First-principles data

GGA-PBEsol predicts that an ordered alloy with C on 1 of 8 N sites in AlN [P63mc] (wurtzite structure, neutral Al8N7C cell of symmetry Cm) has an average cell edge a reduced to the host unit cell of 3.126 Å and a mean c lattice constant per host cell of 5.065 Å.
r2SCAN meta-GGA predicts that ordered Sc-for-In substitution (1 per 8 In sites) in indium monophosphide (InP) [No. 216] (neutral In7ScP8 cell of symmetry F-43m) has an average cell edge a reduced to the host unit cell of 5.912 Å and a ΔV per Sc atom vs. the undoped host of 1.1 Å³.
r2SCAN meta-GGA predicts that an ordered alloy with Sb on 1 of 4 As sites in GaAs [F-43m] (neutral Ga4As3Sb cell of symmetry P-43m) has an average cell edge a reduced to the host unit cell of 5.791 Å and a ΔV per Sb atom vs. the undoped host of 11.9 Å³.
RPBE gives ordered Sn-for-Ge substitution (1 per 8 Ge sites) in germanium (Ge) [No. 227] (neutral Ge7Sn cell of symmetry P-43m) an average cell edge a reduced to the host unit cell of 5.939 Å.
RPBE predicts that ordered B-for-Si substitution (1 per 32 Si sites) in elemental silicon (Si) [No. 227] (neutral Si31B cell of symmetry I-43m) has an average cell edge a reduced to the host unit cell of 5.444 Å.